Crystal, Space group, Case, Theory, Remark, Result
Ga4TeSe3, P3m1, "As substituting for Se (site 1 of 3), under +2.4% of biaxial strain in the (0001) plane, 1 in 12", r2SCAN+rVV10, doubtful, net spin magnetisation per cell 0.437 μ_B; maximum site-projected spin moment 0.039 μ_B
MnCoS2, P-3m1, "(10-10) surface, 5.7 Å film", PBE, doubtful: it includes the strain energy of another functional's geometry, specific surface energy 0.52 J/m2
Zn3CdCl8, R-3m, -, HSE06@PBE, -, calculated energy band gap 5.35 eV
HfZrSSe3, Pm, -, PBE+D3(BJ), -, calculated E_g^dir 0.495 eV